{"formula": "the aqueous cleavage of the Hf-N bond of Hf(OH)3-NH2 (a cluster model of the oxidised surface of a nitride of Hf) by H2O2 (keeping its O-O bond)", "case": "3 further explicit waters, etchant at 1 mol/L, a path on which the metal first binds the new group", "xc": "ωB97M-V/SMD//B3LYP-D4", "remark": "this method missed its lab check; the metal has fewer neighbors than in many solids, so may react far more easily than its film; the metal may hold too few waters; ωB97M-V's barriers on metals are below measured ones", "gas-phase electronic part of the Gibbs energy barrier at 25 °C [kJ/mol]": 13.7, "continuum solvation part of the Gibbs energy barrier at 25 °C [kJ/mol]": 39.2, "zero-point part of the Gibbs energy barrier at 25 °C [kJ/mol]": -3.9, "thermal enthalpy part of the Gibbs energy barrier at 25 °C [kJ/mol]": -0.4, "entropic (-TΔS) part of the Gibbs energy barrier at 25 °C [kJ/mol]": 2.5}
{"formula": "bond-breaking step N2H4* → NH2NH* + hydrogen adatom on iridium (111) with a preadsorbed NH density of 3.9 nm⁻²", "case": "1.03 nm² cell", "xc": "harmonic transition-state theory on optB88-vdW//rev-vdW-DF2", "remark": "the same calculation in rev-vdW-DF2 missed its lab check on clean surfaces' barriers; the layer has a lower arrangement that the search missed; the search may have missed a lower arrangement of the layer; any barrier to entering the layer is left out", "log10 of the reaction probability per collision from the gas (300 °C, if the layer doesn't block it)": -0.2}
{"formula": "low-density non-crystalline InGaZnO4 (mass density 4.75 g/cm³)", "case": "Ga atom (neighbours O at 1.90, 1.91, 1.95, 2.06 and 2.15 Å; nearest metal In at 3.11 Å; 2.55 Å from the defect) at interstitial H (charge +1; as a hydroxyl; nearest metals Zn at 2.5 Å, Ga at 2.6 Å, Zn at 2.6 Å, In at 2.6 Å and In at 2.8 Å)", "xc": "r²SCAN", "remark": "not checked against measurements; a learned potential made the glass; without the cell's charged background, about 0.2 eV higher per unit of positive charge; with the core hole its sign may differ", "initial-state Ga 1s binding-energy shift (relative to its element's mean in the defect-free film) [eV]": 0.88, "initial-state Ga 1s binding-energy shift (relative to the same atom without the defect) [eV]": 0.57}
{"formula": "LuNi2 Laves phase", "case": "r2SCAN structure", "xc": "LAK + Boltzmann transport with a constant mean free path", "remark": "the same calculation in r2SCAN missed its lab check", "ordinary weak-field Hall coefficient at 295 K (negative if electron-like) [×10⁻¹⁰ m³/C]": 1.79}
{"formula": "amorphous Si3N4 with 4.3 NH2 and 4.3 NH per nm²", "case": "reaction [C2H4S2]H* + MoCl5 → [C2H4S2]MoCl4* + HCl at a full inhibitor layer of 1,2-ethanedithiol (bound by ethanedithiol + NH2* → C2H5S2* + NH3; 3.4 per nm²), 1.16 nm² cell", "xc": "rev-vdW-DF2//r2SCAN+rVV10", "remark": "not checked against measurements; its edge-sharing tetrahedra may be unusually reactive; one patch of a glass that a learned potential made; the reference layer relaxed to a lower form; the slab has a lower form", "transition-state energy (relative to the separated reactants) [eV]": -0.27, "activation barrier (from the adsorbed state) [eV]": 0.73, "reaction energy (from the separated reactants to the adsorbed products) [eV]": -0.92, "reaction energy (from the separated reactants to the separated products) [eV]": -0.53}
{"formula": "gas-phase reaction InH2Et → InHEt + H", "xc": "a collision-limit estimate on ωB97M(2)//PBE0-D3(BJ)", "remark": "not checked against measurements", "log10 of an upper bound on the high-pressure rate constant in s⁻¹ (200 °C)": -16.3, "log10 of an upper bound on the high-pressure rate constant in s⁻¹ (300 °C)": -10.6, "log10 of an upper bound on the high-pressure rate constant in s⁻¹ (400 °C)": -6.5}
{"formula": "gaseous MoCl5(NMe3)⁻", "case": "triplet, anion of: pentachloro(trimethylamine)molybdenum", "xc": "r2SCAN-D4//ωB97X-D3(BJ)", "remark": "the singlet is spin-contaminated, so the true gap is probably about twice this", "electronic energy of the singlet relative to the triplet [eV]": 0.39}
{"formula": "the gas-phase dissociative electron attachment e⁻ + AlCl(OEt) → Al(OEt) + Cl⁻", "xc": "ωB97M-V//ωB97X-D3(BJ)", "remark": "not checked against measurements", "thermochemical threshold energy at 0 K [eV]": -0.77}
{"formula": "the gas-phase dissociative electron attachment e⁻ + Zr(NEtMe)4 → Zr(NEtMe)3 + NEtMe⁻", "xc": "ωB97M-V//ωB97X-D3(BJ)", "remark": "not checked against measurements", "thermochemical threshold energy at 0 K [eV]": 3.28}
{"formula": "intrinsic stacking fault lying in the (111) plane of random substitutional fcc Cu0.917Ga0.083", "case": "without segregation", "xc": "r²SCAN", "remark": "rough", "expansion normal to the fault [Å]": 0.00}
{"formula": "N_O in the TiN(001)/a-HfO2/TiN(001) stack with 5.2 excess O per nm²", "case": "9.5 Å from the electrode's outer plane at interface 1, in the amorphous HfO2, at a site bonded to 4 Hf, 8.6×10¹³ per cm²", "xc": "LAK", "remark": "one site in one model", "charge state at the electrode's Fermi level [e]": -1, "number of Bader electrons that the electrode gains from the defect": -0.34, "Bader charge of the N atom [e]": -1.79}
{"formula": "SnO2 (P42/mnm) doped on the O site at an atomic ratio H/(H+O) of 3.12% (1.7×10²¹ cm⁻³)", "case": "periodic array of neutral dopants, at the undoped r2SCAN lattice, no spin-orbit coupling", "xc": "TASK on r2SCAN geometries", "remark": "not checked against measurements", "spectral weight kept by the unfolded band (at the Fermi surface) [%]": 65, "share of the band on H (at the Fermi surface) [%]": 0.8, "share of the band on the replaced atom before doping (at the Fermi surface) [%]": 1.5}
{"formula": "gas-phase reaction CH3N(CH3)CH2CHNCH3 → CH3N(CH3)CH2CHN + CH3", "xc": "a collision-limit estimate on ωB97M-V//PBE0-D3(BJ) with Lindemann falloff", "remark": "not checked against measurements", "log10 of an upper bound on the rate constant in s⁻¹ (300 °C, in 100 Pa of N2)": -9.7}
{"formula": "TaRhP", "sg": "Pnma", "case": "r2SCAN structure, axes b < a < c", "xc": "r2SCAN + Boltzmann transport with a constant mean free path", "remark": "this method missed its lab check", "apparent carrier density from the size of the mean Hall coefficient at 295 K [×10²² cm⁻³]": 2.01, "Hall mobility at 295 K per nm of mean free path [cm²/(V s)]": 1.98}
{"formula": "bare (111) face of platinum", "case": "tetrakis(dimethylamido)hafnium adsorbed on a full inhibitor layer of ethanol (bound by EtOH → C2H5O* + ½ H2; 4.2 per nm²), less one molecule per cell,, 1.67 nm² cell, gas at 10 Pa", "xc": "transition-state theory on r2SCAN+rVV10", "remark": "not checked against measurements; with estimated vibrations", "log10 of the equilibrium fractional coverage by the intact molecule, ignoring reactions (250 °C)": -3.7}
{"formula": "aqueous cleavage of the Si-O bond of Si(OH)2-O in the ring Si(OH)2O(Si(OH)2O)3 (a cluster model of SiO2) by HF2⁻", "case": "3 further explicit waters, etchant at 1 mol/L, associative path", "xc": "ωB97M-V/C-PCM//B3LYP-D4", "remark": "this method missed its lab check", "Gibbs energy of the product complex relative to the separated reactants (25 °C) [kJ/mol]": -24.3}
{"formula": "moly disilicide", "sg": "I4/mmm, #139", "case": "Sn diffusion via vacancies, on Si's site, paired with a vacancy of Si", "xc": "r²SCAN", "Bader charge of Sn (at the transition state) [e]": 0.21, "magnetic moment of Sn (at the transition state) [μB]": 0.0, "relaxation volume (at the transition state) [Å³]": 8.6, "shortest Sn-Si distance (at the transition state) [Å]": 2.66, "shortest Sn-Mo distance (at the transition state) [Å]": 2.67}
{"formula": "O-site vacancy in amorphous quaternary In–Ga–Zn–O, In:Ga:Zn = 2:1:2", "case": "161-atom sample no. 5", "xc": "HSE06 (relaxed in HSE06) + transition-state theory with r2SCAN prefactors", "remark": "a learned potential made the glass; not checked against measurements; corrected for the glass's own relaxation", "log10 of the defect's diffusivity in cm²/s (charge +2, at 100 °C)": -21.9, "log10 of the defect's diffusivity in cm²/s (charge +2, at 200 °C)": -17.9, "log10 of the defect's diffusivity in cm²/s (charge +2, at 300 °C)": -15.3, "log10 of the defect's diffusivity in cm²/s (charge +2, at 400 °C)": -13.4}
{"formula": "gaseous [AlMe2(OAc)]2", "xc": "PBE0-D3(BJ)", "Al-C distance (centre to ligand) [Å]": 1.951, "Al-O distance (centre to ligand) [Å]": 1.843, "intrinsic atomic orbital charge on the central Al [e]": 1.22, "Bader charge on the central Al [e]": 2.43, "distance between the two central atoms [Å]": 4.034}
{"formula": "ferroelectric LiTaO3", "sg": "R3c", "case": "W on Li's site", "xc": "HSE", "distance from the W atom to its nearest neighbour, O (charge +2) [Å]": 2.09, "displacement of the W atom from the lattice site (charge +2) [Å]": 0.23, "distance from the W atom to its nearest neighbour, O (charge +1) [Å]": 2.11, "displacement of the W atom from the lattice site (charge +1) [Å]": 0.42, "distance from the W atom to its nearest neighbour, O (charge -1) [Å]": 2.15, "displacement of the W atom from the lattice site (charge -1) [Å]": 0.47}
{"formula": "freestanding HfO2 membrane with (101) faces and 6 cation layers, derived from the tetragonal P42/nmc polymorph", "case": "indexed on a 3.6 × 3.6 × 5.2 Å cell, bare, doped with 1 Ce for Hf per 45 Å² cell, dopants in the outermost cation layer", "xc": "one-shot HSE06 on r2SCAN+rVV10 orbitals and geometries", "remark": "not checked against measurements; the doped film is only metastable", "solution energy (taking up fluorite CeO2 and giving off monoclinic HfO2) [eV per Ce]": -0.768}
{"formula": "non-crystalline In–Ga–Zn oxide with [In]:[Ga]:[Zn] = 10:1:1", "case": "O atom (bonded to 4 In at 2.16 to 2.19 Å), defect-free, quenched sample 1", "xc": "r2SCAN with semicore states", "remark": "such values missed their lab check; a learned potential made the glass", "quadrupole coupling C_Q of ¹⁷O [MHz]": -1.44}
{"formula": "gas-phase ion-pair formation e⁻ + IrMe(CO) → IrMe⁻ + CO⁺ + e⁻", "xc": "r2SCAN-D4//ωB97X-D3(BJ)", "remark": "not checked against measurements", "thermochemical threshold energy at 0 K [eV]": 15.35}
{"formula": "amorphous oxide of In and Zn in the atomic ratio 2:1", "case": "O atom (bonded to 3 In and 1 Zn; 2.89 Å from the defect) at interstitial H (charge -1; as H on metal; nearest metals In at 1.9 Å, In at 2.1 Å, In at 3.6 Å, In at 3.7 Å and In at 3.8 Å)", "xc": "HSE06 on r2SCAN geometries", "remark": "such values missed their lab check; a learned potential made the glass; usually not the lowest form at this charge; the sign means little, as η is near 1", "quadrupole coupling C_Q of ¹⁷O [MHz]": -2.96}
{"formula": "freestanding ZrO2 membrane with (001) faces and 6 cation layers, derived from the tetragonal P42/nmc polymorph", "case": "indexed on a 3.6 × 3.6 × 5.2 Å cell, with 2 × (O replaced by 2 F) on each face per 26 Å² cell", "xc": "HSE06 on r2SCAN+rVV10 geometries", "remark": "this method missed its lab check; it may have no barrier to the lower form; only metastable; the k-mesh can miss a band edge", "ionisation energy (from the bulk band edge, face with the higher vacuum level) [eV]": 9.54, "ionisation energy (from the bulk band edge, face with the lower vacuum level) [eV]": 9.50}
{"formula": "gas-phase dissociative electron attachment e⁻ + ZrCp(OH)3 → Zr(OH)3⁻ + Cp", "xc": "r2SCAN-D4//ωB97X-D3(BJ)", "remark": "not checked against measurements", "thermochemical threshold energy at 0 K [eV]": 3.60}
{"formula": "Σ51 (551)[1-10] symmetric tilt grain boundary in diamond-cubic C", "xc": "r²SCAN", "remark": "not checked against measurements", "grain boundary energy [J/m²]": 2.536, "excess volume per area [Å]": 0.06}
{"formula": "gas-phase reaction Ge(NEtMe)4 + HF → GeF(NEtMe)3 + HNEtMe", "xc": "r2SCAN-D4//PBE0-D3(BJ)", "remark": "not checked against measurements; the reactants first form a complex; the barrier from the reactants' complex may be much higher", "activation enthalpy at 298 K (one step, from separated reactants) [kJ/mol]": -12.6}
{"formula": "4H-polytype SiC(11-20) otherwise covered by H", "case": "reaction H2(g) + Cl* → H* + HCl(g) (exchange with a surface group; the two bonds swap partners) at a surface Si atom, a neighbouring C bears H, 1.07 nm² cell", "xc": "r2SCAN+rVV10", "Bader charge of the reacting Si atom at the transition state [e]": 2.84, "Bader charge of the reacting Cl atom at the transition state [e]": -0.70}
{"formula": "a-SiO2 (4.1 OH/nm²)", "case": "reaction [C2H3O2]* + Ta(NMe2)5 → NMe2* + [C2H3O2]Ta(NMe2)4 (Ta(NMe2)5 = pentakis(dimethylamido)tantalum) at a full inhibitor layer of acetic acid (bound by AcOH + OH* → C2H3O2* + H2O; 3.4 per nm²), 1.45 nm² cell, gas at 10 Pa", "xc": "transition-state theory on rev-vdW-DF2//r2SCAN+rVV10", "remark": "not checked against measurements; from a constrained structure, not a true saddle; one patch of a glass that a learned potential made; the slab has a lower form; with estimated vibrations", "log10 of the rate constant of the reaction from the adsorbed state in s⁻¹ (250 °C)": -8.9}
{"formula": "ScOsB2", "sg": "Pnma, #62", "case": "r2SCAN structure, axes b < a < c", "xc": "GGA-PBEsol", "ballistic conductance per area (across the (111) plane) [×10¹⁵ S/m²]": 0.256}
{"formula": "HfN", "sg": "Fm-3m", "case": "dissolved Ni, rich limits set by the pure elements or spontaneous vacancies, ignoring other compounds", "xc": "PBEsol on r2SCAN geometries", "remark": "the same calculation in r2SCAN missed its lab check", "equilibrium activation energy of diffusion by Hf vacancies, from its most stable site (Hf-rich) [eV]": 6.27, "equilibrium activation energy of diffusion by N vacancies, from its most stable site (Hf-rich) [eV]": 2.96, "equilibrium activation energy of diffusion by Hf vacancies, from its most stable site (N-rich) [eV]": 2.93, "equilibrium activation energy of diffusion by N vacancies, from its most stable site (N-rich) [eV]": 7.20}